Computed values

Within PBE, NbTi2O6 in P-3m1 is found to have a DOS near EF (about ±0.2 eV) of 0.589 states/eV per atom, a near-EF spin polarization of 93.22 % and a maximum site-projected spin moment of 0.264 Bohr magnetons.

SrCaO2 in R-3m was studied in RPBE, where its theoretical bandgap equals 3.48 eV.

Si₂As₂O in Cmc2₁ was studied in PBEsol, where its heat of formation equals -0.66 eV per atom.

Within LDA, K2PdCl4 in P4/mmm is found to have a lowest optical phonon frequency at Γ (imaginary shown as negative) of 95.07 1/cm.

B2 TiPd in Pm-3m was studied in PBEsol, where its DOS near EF (about ±0.2 eV) equals 1.480 states/eV per atom and its Fermi-surface average of vF equals 3.749 10⁵ m/s.

Within MACE-MPA-0 (machine-learned potential), ZnSnCl₆ in R3̄ is found to have a B0 of 19 GPa.

ErHfC₄ in Pmmm ((010) in-plane biaxial strain of +0.5%) was studied in PBEsol, where its a equals 2.719 Å, its lattice parameter b equals 3.619 Å, its lattice constant c equals 6.166 Å, its density equals 10.78 g/cm3, its ⟨dNN⟩ equals 1.889 Å and its shortest Hf–neighbor distance in the first coordination shell equals 2.382 Å.

Mg₂CdZn₃Se₆ in P3m1 ((112̄0) in-plane biaxial strain of +0.5%) was studied in PBEsol, where its lattice strain perpendicular to the (112̄0) planes equals -0.476 %.

Within WC, antiperovskite Sc₃InC is found to have a theoretical bandgap of 0.00 eV.

Sr₂HfNbO₆ in P4/mmm was studied in LDA, where its cell volume per atom equals 13.1 Å^3/atom.

Within PBEsol, Sr2MnSnO6 in P4/mmm (remark: not the ground state) is found to have a net magnetic moment μ of 0.30 μB/atom.

Within PBEsol, Pb2SSe in R-3m (+0.5% biaxial strain in the (0001) plane) is found to have a lowest optical phonon frequency at Γ (imaginary shown as negative) of 54.60 1/cm.

Within PBEsol, Cu₄In₃GaO₈ in P3̄m1 ((0001) biaxial strain, ε∥ = +1.5%, ε⊥ = 0) (remark: doubtful: the gap is so narrow that the bands may be inverted) is found to have a directionally averaged hole effective mass (harmonic mean) of 2.696 m0.

Within PBEsol, 4H-SiC (ε_[0001] = -1%, uniaxial) is found to have an a of 3.081 Å, a lattice constant c of 9.975 Å, a density of 3.248 g/cm3, a ⟨dNN⟩ of 1.879 Å, a shortest Si–neighbor distance in the first coordination shell of 1.876 Å and a largest Si–ligand distance in the first coordination shell of 1.883 Å. Measurements on unstrained SiC (4H, P63mc) find a = 3.073, c = 10.115 Å and a density of 3.21 g/cm³.

CsGeI₂Br in Pmmm was studied in PBEsol, where its theoretical bandgap equals 1.38 eV.

cubic perovskite RbCdF₃ was studied in LDA+U, where its cell volume per atom equals 16.4 Å^3/atom.